First-principles data

According to r²SCAN+U, MgTi(BO₃)₂ in R-3 (temperature: 300) has a maximum directional κL at 300 K from the r2SCAN+U phonon Boltzmann transport equation of 15.37 W m-1 K-1, an average lattice thermal conductivity of the isotopically pure crystal at 300 K (BTE, r2SCAN+U) of 14.01 W m-1 K-1, a r2SCAN+U BTE 4ph share of heat-carrying phonon scattering at T = 300 K of 4.7 %, a phonon mean free path at 50% cumulative lattice thermal conductivity at 300 K (BTE, r2SCAN+U) of 25.6 nm, a BTE-calculated LTC along the a axis at 300 K using r2SCAN+U of 15.37 W m-1 K-1 and a lattice thermal conductivity along the b axis at 300 K (BTE, r2SCAN+U) of 15.37 W m-1 K-1. At the r²SCAN+U level, Ni₂Mn₂Cr₂O₉ (nickel manganese chromium oxide) in P-3c1 (temperature: 300) (remark: without scattering by spins) shows a maximum directional κL at 300 K from the r2SCAN+U phonon Boltzmann transport equation of 27.89 W m-1 K-1, an average lattice thermal conductivity of the isotopically pure crystal at 300 K (BTE, r2SCAN+U) of 27.82 W m-1 K-1, a BTE-calculated LTC along the a axis at 300 K using r2SCAN+U of 26.75 W m-1 K-1, a lattice thermal conductivity along the b axis at 300 K (BTE, r2SCAN+U) of 26.75 W m-1 K-1 and a r²SCAN+U Boltzmann transport lattice thermal conductivity κ_lat along [001] at 300 K of 27.89 W m-1 K-1. At the r²SCAN+U level, K₂Cu₃(SeO₃)₄ in P-1 (temperature: 300) (remark: without scattering by spins) shows a maximum directional κL at 300 K from the r2SCAN+U phonon Boltzmann transport equation of 1.13 W m-1 K-1, an average lattice thermal conductivity of the isotopically pure crystal at 300 K (BTE, r2SCAN+U) of 0.78 W m-1 K-1, a BTE-calculated LTC along the a axis at 300 K using r2SCAN+U of 0.76 W m-1 K-1, a lattice thermal conductivity along the b axis at 300 K (BTE, r2SCAN+U) of 0.84 W m-1 K-1 and a r²SCAN+U Boltzmann transport lattice thermal conductivity κ_lat along [001] at 300 K of 0.49 W m-1 K-1. At the r²SCAN+U+rVV10 level, CsNi2CoO6 in P-31m (temperature: 300) shows a maximum directional κL at 300 K from the r2SCAN+U phonon Boltzmann transport equation of 68.16 W m-1 K-1, an average lattice thermal conductivity of the isotopically pure crystal at 300 K (BTE, r2SCAN+U) of 51.82 W m-1 K-1, a r2SCAN+U BTE 4ph share of heat-carrying phonon scattering at T = 300 K of 7.0 %, a phonon mean free path at 50% cumulative lattice thermal conductivity at 300 K (BTE, r2SCAN+U) of 60.5 nm, a BTE-calculated LTC along the a axis at 300 K using r2SCAN+U of 68.16 W m-1 K-1 and a lattice thermal conductivity along the b axis at 300 K (BTE, r2SCAN+U) of 68.16 W m-1 K-1. According to r²SCAN+U, Mg₂VO₃ (magnesium vanadium oxide) in Immm (temperature: 300, grain: 20) (remark: without scattering by spins) has a maximum directional κL at 300 K from the r2SCAN+U phonon Boltzmann transport equation of 38.93 W m-1 K-1, an average lattice thermal conductivity of the isotopically pure crystal at 300 K (BTE, r2SCAN+U) of 36.72 W m-1 K-1, a BTE-calculated LTC along the a axis at 300 K using r2SCAN+U of 38.93 W m-1 K-1, a lattice thermal conductivity along the b axis at 300 K (BTE, r2SCAN+U) of 30.96 W m-1 K-1 and a r²SCAN+U Boltzmann transport lattice thermal conductivity κ_lat along [001] at 300 K of 34.63 W m-1 K-1. At the r²SCAN+U level, Mg₃VO₄ (magnesium vanadium oxide) in R-3m (temperature: 300) (remark: without scattering by spins) shows a maximum directional κL at 300 K from the r2SCAN+U phonon Boltzmann transport equation of 32.39 W m-1 K-1, an average lattice thermal conductivity of the isotopically pure crystal at 300 K (BTE, r2SCAN+U) of 30.92 W m-1 K-1, a BTE-calculated LTC along the a axis at 300 K using r2SCAN+U of 32.39 W m-1 K-1, a lattice thermal conductivity along the b axis at 300 K (BTE, r2SCAN+U) of 32.39 W m-1 K-1 and a r²SCAN+U Boltzmann transport lattice thermal conductivity κ_lat along [001] at 300 K of 20.78 W m-1 K-1. According to r²SCAN+U, MgVO2 in P4/mmm (temperature: 300) (remark: without scattering by spins) has a maximum directional κL at 300 K from the r2SCAN+U phonon Boltzmann transport equation of 43.79 W m-1 K-1, an average lattice thermal conductivity of the isotopically pure crystal at 300 K (BTE, r2SCAN+U) of 42.65 W m-1 K-1, a BTE-calculated LTC along the a axis at 300 K using r2SCAN+U of 43.79 W m-1 K-1, a lattice thermal conductivity along the b axis at 300 K (BTE, r2SCAN+U) of 43.79 W m-1 K-1 and a r²SCAN+U Boltzmann transport lattice thermal conductivity κ_lat along [001] at 300 K of 35.75 W m-1 K-1. According to r²SCAN+U, CdNiPtO₄ (cadmium nickel platinum oxide) in P4₁22 (temperature: 300, grain: 50) (remark: without scattering by spins) has a maximum directional κL at 300 K from the r2SCAN+U phonon Boltzmann transport equation of 15.54 W m-1 K-1, an average lattice thermal conductivity of the isotopically pure crystal at 300 K (BTE, r2SCAN+U) of 14.14 W m-1 K-1, a BTE-calculated LTC along the a axis at 300 K using r2SCAN+U of 13.11 W m-1 K-1, a lattice thermal conductivity along the b axis at 300 K (BTE, r2SCAN+U) of 13.11 W m-1 K-1 and a r²SCAN+U Boltzmann transport lattice thermal conductivity κ_lat along [001] at 300 K of 15.54 W m-1 K-1.